KAcZr2O6 (space group No. 8) by GGA-PBEsol -> volume 14.0 Å³/atom
LiCu2AlP2 (space group No. 115) by r²SCAN -> density 4.27 g/cm³, energy above competing phases 113 meV/atom, cohesive energy 3.68 eV/atom